Computed values

ωB97M-V/SMD//B3LYP-D4 predicts that the first saddle point on the reaction path for Sn–O bond rupture by HF in water-solvated Sn(OH)3-OSn(OH)3 (cluster model for SnO2) (1 further explicit water, etchant at 1 mol/L, a path on which the metal first binds the new group; at this point: Sn-F forms and H transfer) has a Sn–O(leaving group) Wiberg bond index of 0.52, a central Sn atomic charge (IAO) of 2.03 e, an IAO charge on the leaving O of -0.85 e and a Sn-F Wiberg bond order (forming bond) of 0.06.

DD-RSH-CAM predicts that the point defect Y_Mg in rutile MgF2 (P42/mnm, no. 136) (remark: a lower state may be missing; this method missed its lab check on levels) has a photoluminescence linewidth at 300 K for recombination of a valence-band hole with the defect in charge state 0 of 0.82 eV.

HSE06-D3//r2SCAN+rVV10 predicts that GeCl4 on the Si(100)-(2×1):H surface, one H on every dimer atom (coverage 0.85 per nm², reacted: split into GeCl3 (on Si) and Cl (on Si), 1 Ge-Cl bond opened) (remark: not checked against measurements; other products may be lower) has an adsorption energy of the reacted state relative to the gas-phase molecule (negative if exothermic) of -1.00 eV.

r2SCAN on r2SCAN+rVV10 geometries gives a surface Ga atom (bonded to 3 O, and to F of the adsorbate; 1.4 Å below the adsorbate-free surface's top heavy atom) beside intact adsorbed BF3 on non-crystalline InGaZnO4 carrying 6.9 OH per nm² of surface (surface concentration Γ = 0.86 nm⁻²) (remark: one small patch, and a learned potential made the glass; the surface is metastable, as it has a lower form; partly dissociated, with a bond stretched by over 18%; a bond of the surface opens) a Q_Bader of Ga (ground state) of 1.93 e and a Bader atomic charge q(Ga) in the core-hole final state, hole charge counted of 2.33 e.